* otherwise adsorbate-free Ge0.875Sn0.125(001) 2×1 surface, epitaxially strained to Ge (−1.9%), reaction H* + H* → H2(g) (recombinative desorption) at the two atoms of one dimer (Ge-H and Ge-H), slab model with a 2.56 nm² lateral cell: transition-state theory on r2SCAN+rVV10 (remark: this method missed its lab check on barriers; a higher saddle may lie on the way; one random arrangement of the alloy; other bonds change too; the surface rearranged as it relaxed) lg(k/s⁻¹) at 300 °C -2.8, lg(k/s⁻¹) at 400 °C -0.3, lg(k/s⁻¹) at 500 °C 1.5
* bare AlN(10-10), surface Al atom (bonded to 3 N, and to Cl of the adsorbate; 0.1 Å above the adsorbate-free surface's top heavy atom) beside reacted BCl3 (split into BCl2 (on Al and N) and Cl (on Al)), coverage 1.08 per nm²: HSE06 ΔSCF on r2SCAN+rVV10 geometries (remark: its lab check passed, but had no case like this; its calibration, in a metal, may not carry over; other products may be lower) E_B(Al 2p3/2) (adsorbate-free surface E_vac = 0, calibrated to one experimental line) 77.58 eV
* one lithium atom on an unsupported, defect-free monolayer of 1H-WS2, adsorption configuration, supercell of 81 atoms excluding the adatom: r2SCAN+rVV10 (remark: the spin state depends on the k-mesh) highest occupied molecular orbital (HOMO) energy with respect to the vacuum on the atom's side of the sheet -3.56 eV, E_LUMO − E_vac (atom side) -3.49 eV
* hydroxylated α-cristobalite SiO2(101) with 4.9 single silanols per nm², reaction O-H* + Si(OEt)4 → O-Si(OEt)3* + EtOH (first ligand exchange), slab model with a 1.63 nm² lateral cell: RPBE//r2SCAN+rVV10 (remark: r2SCAN+rVV10 missed its lab check on barriers) forward reaction barrier from the adsorbed state 1.54 eV, ΔE_TS with reactants at infinite separation as reference 1.56 eV, ΔE‡_rev (adsorbed products) 1.64 eV
* gaseous AlMe2Cl(NH2Me): PBE0-D3(BJ) r(Al-C) between the central atom and the ligand 1.961 Å, r(Al-Cl) between the central atom and the ligand 2.170 Å, r(Al-N) between the central atom and the ligand 2.041 Å, IAO atomic charge at the Al center 1.05 e, net Bader charge on the Al center 2.37 e
* orthorhombic Cu4O3 (Fddd): r2SCAN+rVV10//rev-vdW-DF2 (remark: not checked against measurements; open d shells are described poorly without a U) Gibbs free energy of formation at 200 °C from solid Cu and O2 gas at 1 bar (harmonic approximation) -0.484 eV/atom, Gibbs free energy of formation at 300 °C from solid Cu and O2 gas at 1 bar (harmonic approximation) -0.448 eV/atom, Gibbs free energy of formation at 400 °C from solid Cu and O2 gas at 1 bar (harmonic approximation) -0.411 eV/atom
* fluorosilicate glass (SiOF) with 7% F (modelled as Si36F8O68), reaction Si-F + HCl → Si-Cl + HF of one molecule with one Si-F bond, at one 1.57 Å bond picked as typical, with the attacked Si bonded to 1 F and 3 O, and the leaving F to 1 Si: r2SCAN+rVV10 (remark: not checked against measurements; the glass is a bond-switching model) reactant complex energy with respect to the isolated molecule and the empty glass -0.42 eV
* gas-phase reaction e + CoF(OH) → OH⁺ + CoF + 2e: ωB97M-V//ωB97X-D3(BJ) (remark: not checked against measurements; a ground state's spin is unsure; spin-contaminated) thermochemical threshold E_th(0 K) 17.19 eV
* reaction AlH(acac)* → Al(acac)* + H* on Co(0001), acac: acetylacetonate: RPBE//rev-vdW-DF2 (remark: this method puts whole depositions too far uphill) reaction energy relative to isolated adsorbed species, without coadsorbate interactions -0.10 eV
* GB diffusion of Pt in fcc Cu, Σ9 (221)[1-10] symmetric tilt boundary: r2SCAN (remark: this method missed its lab check; may depend on the cell's width) activation energy difference relative to bulk diffusion, along the easiest direction -1.19 eV, difference between grain-boundary and bulk activation energies plus segregation energy (lowest-barrier direction) -1.31 eV
* molecular O2 interstitial defect in amorphous InGaO (In/Ga = 1/2): HSE06 (remark: a learned potential made the glass; not checked against measurements, and a related check on crystals missed) (0/-2) transition level SD over void-adjacent sites 0.22 eV, (0/-1) transition level SD over void-adjacent sites 0.34 eV, (-1/-2) transition level SD over void-adjacent sites 0.18 eV
* amorphous InGaZnO4 with a low mass density of 4.75 g cm⁻³, H atom (of a hydroxyl; nearest O at 1.014 and 1.55 Å; its O has Ga at 1.85 Å (which has 4 O), Zn at 1.93 Å (4 O)) at interstitial H (charge -1; as a hydroxyl; nearest metals Ga at 2.3 Å, Zn at 2.5 Å, Ga at 2.7 Å, Ga at 2.8 Å and Zn at 3.0 Å): HSE06 on r2SCAN geometries (remark: such values missed their lab check, which had only other elements; a learned potential made the glass; it may ionize in a larger cell; metals trap two of the electrons, and in HSE06 such forms are almost never as stable as charge +1; includes a lasting rearrangement of the glass) ²H quadrupole coupling C_Q (eQV_zz/h) 0.161 MHz, quadrupolar asymmetry parameter η_Q 0.19
* an adlayer of NH on Si-terminated NiSi2(111), 1.15 nm² cell: RPBE//rev-vdW-DF2 (remark: not checked against measurements) ΔE_f per adsorbate at 0.9 nm^-2 vs. NH3(g) and H2(g), mean 0.80 eV
* bare W(110), reaction FC6H4NH2 → C6H5FN* + H* (by N-H scission), 1.13 nm² cell: rev-vdW-DF2//r2SCAN+rVV10 (remark: not checked against measurements) energy of the adsorbed products relative to the separated reactants -3.23 eV
* hexagonal CaIn2 (P63/mmc), after r2SCAN structural relaxation: PBEsol + Boltzmann transport with a constant relaxation time (remark: the same calculation in r2SCAN missed its lab check on Hall coefficients for a constant mean free path; the mean Hall coefficient's sign depends on the scattering that is assumed; so anisotropic that a polycrystal's value can lie far from the mean) low-field Hall coefficient R_0 for H ∥ a at T = 295 K 24.1 ×10⁻¹⁰ m³/C, ordinary weak-field Hall coefficient at 295 K with the field along the c axis (negative for electron-like carriers) 4.48 ×10⁻¹⁰ m³/C, orientationally averaged weak-field ordinary Hall coefficient at 295 K 17.6 ×10⁻¹⁰ m³/C
* SiH2Cl2 adsorbed on 4H-SiC(0001) with monolayer OH termination of the top Si atoms, molecular adsorption, coverage 1.02 nm⁻²: r2SCAN+rVV10 (remark: an idealized termination) sum of the net atomic Bader charges over the adsorbate 0.01 e, vacuum level shift upon adsorption -0.11 eV
* single N-for-O substitution in an amorphous oxide with cation composition In:Ga:Zn = 5:1:3, E_F = E_C, μ = ½E(N2) and ½E(O2), site with original d(O–Ga) = 1.79 Å, d(O–Zn) = 1.88 Å, d(O–In) = 2.10 Å: HSE06 (relaxed in HSE06) (remark: a learned potential made the glass; not checked against measurements, and a related check on crystals missed; one site in one model) energy required to form the defect in charge state +1 4.79 eV, energy required to form the defect in charge state 0 4.75 eV, energy required to form the defect in charge state -1 4.83 eV
* gas-phase ligand exchange Hf(N(CH3)2)4 + BH3 → HfH(N(CH3)2)3 + BH2N(CH3)2: ωB97X-D3(BJ) distance between the newly bonded Hf and H atoms in the first product 1.90 Å, Hf–H Mayer bond order in the first product (new bond) 0.98, q_Hf (Hirshfeld, product 1) 0.61 e, distance between the newly bonded B and N atoms in the second product 1.39 Å, second-product Mayer bond order for the newly created B–N bond 1.45, q_Hirshfeld(B) in product 2 0.10 e
* Ge–Si bond oxidation by peracetic acid in water (GeH3–SiH3 cluster model of SiGe), oxidation in a single elementary step, 1 molar etchant, 3 more waters included explicitly: LC-ωPBE-D3(BJ)/SMD//B3LYP-D4 (remark: this method missed its lab check; ωB97M-V's barriers for Ge and SiGe are far above those from measured etch rates) Δ‡G at 25 °C (greatest increase from the reactants or any preceding local minimum) 131.8 kJ/mol, log10 of the reaction rate per bond in 1/s from the Eyring equation at 25 °C with 1 M etchant -10.3
* the gas-phase dissociative ionization e⁻ + ZrCl(OEt) → Zr(OEt) + Cl⁺ + 2 e⁻: B2GP-PLYP-D3(BJ)//ωB97X-D3(BJ) (remark: not checked against measurements; a ground state's spin is unsure; spin-contaminated) thermochemical threshold E_th(0 K) 18.07 eV
* a-Al2O3 between tungsten (110) contacts, Al atom (bonded to 5 O at 1.79 to 1.99 Å; 3.9 Å into the amorphous Al2O3 from the electrode's outer plane) in a stack: PBEsol ΔSCF on r2SCAN geometries (remark: atoms' shifts narrowly missed their lab check; one small model of the interface; the stack has a lower, rebuilt form; the shift's zero is unsure by a few tenths of an eV; the frozen core made Al's shifts 12% off in test molecules) core-level shift (CLS) of Al 2p from its mean binding energy in amorphous Al2O3 between 3 and 5.5 Å from the metal -0.30 eV, initial-state contribution to the Al 2p core-level shift relative to the mean line in the amorphous Al2O3 at 3 to 5.5 Å from the metal -0.36 eV, final-state contribution to the Al 2p core-level shift relative to the mean line in amorphous Al2O3 3 to 5.5 Å from the metal 0.06 eV
* rutile TiO2 (P42/mnm), Ag on Ti's site, net spin 0 μB at charge +1 and 1 μB at charge 0: HSE06 (remark: the same atoms are lower as another defect; depends on the cell's size) mass-weighted atomic displacement between the relaxed +1 and 0 charge states 2.24 amu^½ Å, maximum ionic displacement between the +1 and 0 charge states 0.13 Å
* Si0.5Ge0.5(100)-(2×1) with one H per dimer atom, etch step (*Si)SiH3 + H(g) → *Si• + SiH4(g) (H• breaking the last Si-Si back bond; once the site has reacted with 2 H2), Si centre initially coordinated by H at 1.49, 1.49 and 1.49 Å and by Si at 2.35 Å, 1.22 nm² supercell: RPBE//r2SCAN+rVV10 (remark: not checked against measurements; one random arrangement of the alloy) energy of the separated products relative to the separated reactants -1.98 eV, reaction energy with products still adsorbed, relative to the separated reactants -1.79 eV, desorption energy of the volatile product -0.18 eV
* interstitial-type O defect near the boundary of non-crystalline Al2O3 on non-crystalline InGaZnO4, amorphous InGaZnO4 layer, 0.5 Å away from interface 1, bonded to 1 oxygen when the charge is +2, and to 2 gallium and 1 zinc when it is -2: HISS (remark: one site in one model; a metastable level in HSE06; includes a wider rearrangement of the stack; the defect moves or rebonds away from this site; not converged with the cell's size; the same calculation in HSE06 missed its lab check) +1/-2 trap level above the valence band edge of amorphous InGaZnO4 1.96 eV, -1/-2 trap level above the valence band edge of amorphous InGaZnO4 1.65 eV